Computed values

Task: estimate the r²SCAN result for ordered YGe0.5Si0.5 (space group P21/m).
Answer: ħω_p (intraband, unscreened) 3.76 eV, lowest bare plasma energy over all polarisations 1.92 eV, lowest volume plasmon energy E_p 15.05 eV, opaque-surface solar absorptance α_sol 52 %, fraction of daylight transmitted by a 10-nm-thick film 33 % and hyperbolic window width 0.45 eV

Q: What does r²SCAN give for NiIrGa2 intermetallic (space group P4/mmm)?
A: The ħω_p (intraband, unscreened) is 5.31 eV, the lowest bare plasma energy over all polarisations is 5.10 eV, the lowest volume plasmon energy E_p is 20.40 eV, the −Re(ε)/Im(ε) at a wavelength of 633 nm is 0.10, the opaque-surface solar absorptance α_sol is 43 % and the fraction of daylight transmitted by a 10-nm-thick film is 35 %.

Task: estimate the r²SCAN result for Ca3Au4In2 intermetallic (space group C2/m).
Answer: ħω_p (intraband, unscreened) 4.27 eV, lowest bare plasma energy over all polarisations 3.08 eV, lowest volume plasmon energy E_p 10.92 eV, −Re(ε)/Im(ε) at a wavelength of 633 nm 0.19, opaque-surface solar absorptance α_sol 36 % and fraction of daylight transmitted by a 10-nm-thick film 29 %

Task: estimate the r²SCAN result for the palladium bismuth antimonide Pd3Bi2Sb (space group Cmcm).
Answer: ħω_p (intraband, unscreened) 5.86 eV, lowest bare plasma energy over all polarisations 5.79 eV, lowest volume plasmon energy E_p 13.86 eV, −Re(ε)/Im(ε) at a wavelength of 633 nm 1.2, opaque-surface solar absorptance α_sol 26 % and fraction of daylight transmitted by a 10-nm-thick film 30 %

Q: What does r²SCAN give for Pd2Ag2AuIn2 intermetallic (space group C2/m)?
A: The ħω_p (intraband, unscreened) is 6.80 eV, the lowest bare plasma energy over all polarisations is 6.26 eV, the −Re(ε)/Im(ε) at a wavelength of 633 nm is 1.1, the opaque-surface solar absorptance α_sol is 27 %, the fraction of daylight transmitted by a 10-nm-thick film is 36 % and the hyperbolic window width is 0.00 eV.

Q: What does r²SCAN give for the strontium palladium germanide Sr3Pd2Ge3 (space group Cmcm)?
A: The ħω_p (intraband, unscreened) is 3.33 eV, the lowest bare plasma energy over all polarisations is 2.30 eV, the lowest volume plasmon energy E_p is 12.41 eV, the −Re(ε)/Im(ε) at a wavelength of 633 nm is 0.16, the opaque-surface solar absorptance α_sol is 48 % and the fraction of daylight transmitted by a 10-nm-thick film is 38 %.

Q: What does r²SCAN give for Mg6CuZn intermetallic (space group I4/mmm)?
A: The ħω_p (intraband, unscreened) is 7.67 eV, the lowest volume plasmon energy E_p is 11.41 eV, the −Re(ε)/Im(ε) at a wavelength of 633 nm is 2.0, the opaque-surface solar absorptance α_sol is 14 %, the fraction of daylight transmitted by a 10-nm-thick film is 20 % and the hyperbolic window width is 0.00 eV.

Task: estimate the r²SCAN result for Hf4RuRh3 (space group P4/mmm).
Answer: ħω_p (intraband, unscreened) 5.80 eV, lowest bare plasma energy over all polarisations 5.62 eV, lowest volume plasmon energy E_p 12.31 eV, −Re(ε)/Im(ε) at a wavelength of 633 nm 0.18, opaque-surface solar absorptance α_sol 42 % and fraction of daylight transmitted by a 10-nm-thick film 43 %